- diamond cubic Si (Fd-3m), Sn on Si's site next to interstitial N, charge +1, Cs symmetry, local vibrational mode: the 3rd highest of 3, mostly of atoms other than the defect's N: r²SCAN (remark: the structure may be metastable in r2SCAN) kinetic energy fraction of the mode localized on a Si neighbor at 1.76 Å from the defect N 0.35, kinetic energy fraction of the mode localized on a Si neighbor at 1.75 Å from the defect N 0.29, kinetic energy fraction of the mode localized on a Si neighbor at 1.71 Å from the defect N 0.15, kinetic energy distribution (KED) fraction for the N atom in the defect 0.02